La₃NbO₁₄TaY₃ [P1], under biaxial strain of +0.8% in the (001) plane by SCAN (remark: doubtful) → electron band mass 1.66 m_0
HfZrGe2O8 [I-4m2] by r2SCAN meta-GGA → electron band mass 0.52 m_0
AlB₃N₂P₂ [R3m], 6 GPa by DFT (PBEsol) → electron band mass 0.39 m_0
BaPbO3 [Imma], -0.5% uniaxial strain along [100] by r2SCAN meta-GGA (remark: doubtful: the gap is so narrow that the bands may be inverted) → electron band mass 0.53 m_0
MoS₂Se₆W₃, free-standing 2D crystal, biaxial strain ε_∥ = +1% by GFN1-xTB (tight binding) → electron band mass 0.48 m_0
AgLaO2 [R-3m], on the lattice of KLaO2 by DFT (PBE) → electron band mass 0.37 m_0
Bi₃GeSbTe₇ [P3m1], 2 GPa by GLLB-SC → electron band mass 0.13 m_0
MgCdSSe [P3m1] by GLLB-SC → electron band mass 0.22 m_0
ordered CdSe₀.₄Te₀.₆ [Cm] by r2SCAN+D4 → electron band mass 0.09 m_0
ordered Na₀.₇₅Rb₀.₂₅F [Imma], Imma chemical order, 50% hetero-pairs by DFT (PBE) → electron band mass 0.56 m_0
ordered Hf₀.₄Zr₀.₆O₂ [R3̄m] by mBJ → electron band mass 1.40 m_0
Al3B5N8 [Cm] by GLLB-SC → electron band mass 0.43 m_0
wurtzite MgO [P63mc], +3% biaxial strain in the (11-20) plane, other dimensions held by DFT (PBEsol) → electron band mass 0.33 m_0
ordered Ge₀.₅Si₀.₅O₂ [Cmmm], ε_[100] = +1.6%, uniaxial by DFT (PBEsol) → electron band mass 0.34 m_0
alpha-HgS by GLLB-SC → electron band mass 0.61 m_0 [measured: HgS (sphalerite, F-43m): electron mass = 0.045 m_e]
Al₄NP₃ [R3m] by r2SCAN meta-GGA → electron band mass 0.23 m_0
B₂NP [P6̄m2] by DFT-LDA → electron band mass 0.08 m_0
AlGa₂P₃ [I4̄m2], under biaxial strain of +1% in the (001) plane by DFT (PBEsol) → electron band mass 0.37 m_0
CuAgB2H8 [P3m1] by DFT (PBEsol) → electron band mass 0.61 m_0
AlNbO₄ [P4̄m2] by r2SCAN meta-GGA (remark: doubtful) → electron band mass 0.77 m_0
Na2In2GeS6 [Cc] by DFT-LDA → electron band mass 0.27 m_0
Br₂Cl₄CsRbSn [I4̄m2], applied [100]–[001] shear of +1.5% by DFT (PBE) (remark: doubtful: the differences between the cells may be largely numerical noise or rounding) → electron band mass 0.54 m_0
BaCaO₆Ti₂ [P4mm] by MS2 (remark: doubtful) → electron band mass 0.75 m_0
ordered AlSe₀.₅S₀.₅ [R3m], 3 GPa by DFT-LDA → electron band mass 0.38 m_0
MoSSeTe₂W [P3m1], ε_[112̄0] = +0.8%, uniaxial by rev-vdW-DF2 (remark: doubtful) → electron band mass 0.91 m_0
GaAlP2 [R3m], +1.2% shear strain between [0001] and [1-100] by DFT (PBEsol) (remark: doubtful) → electron band mass 0.26 m_0
ordered Mg₀.₅Zn₀.₅O [P3m1], under biaxial strain of +1% in the (0001) plane by GLLB-SC → electron band mass 0.33 m_0
GeSc₄Te₇ [P3̄m1], under biaxial strain of -0.8% in the (0001) plane by DFT (PBE) → electron band mass 0.57 m_0
O₆PbSnTiZr [Imm2], under biaxial strain of +2.4% in the (001) plane by DFT (PBEsol) (remark: doubtful) → electron band mass 0.91 m_0
W2MoS6, sheet, +4.8% uniaxial strain along a shortest lattice vector by DFT (PBEsol) → electron band mass 0.35 m_0
AuO₈SbW₂ [P2] by DFT-LDA → electron band mass 1.57 m_0
BrCrO, free-standing 2D crystal, biaxial strain ε_∥ = +1.5% by DFT (PBEsol) → electron band mass 0.86 m_0